First-principles data

[optB88-vdW//r2SCAN+rVV10] SiOCH, modeled as methylated amorphous SiO2 with 2.8 Si-CH3 and 1.4 OH per nm², reaction OH* + PhSH → SPh* + H2O (PhSH = benzenethiol), 1.45 nm² cell (remark: r2SCAN+rVV10 missed its lab check on barriers; one patch of a glass that a learned potential made; the slab may have a lower form): surface reaction barrier starting from the adsorbed state = 1.92 eV, saddle-point energy relative to the isolated reactants = 0.90 eV
[rev-vdW-DF2//r2SCAN+rVV10] Si(100)-(2×1) with two H per dimer, one on each dimer atom, reaction HfCpCl3 → Hf(C5H5)Cl2* + Cl* (opening one of the surface's Si-Si bonds; HfCpCl3 = trichloro(cyclopentadienyl)hafnium), 1.18 nm² cell (remark: r2SCAN+rVV10 missed its lab check on barriers): surface reaction barrier starting from the adsorbed state = 1.63 eV, saddle-point energy relative to the isolated reactants = 1.18 eV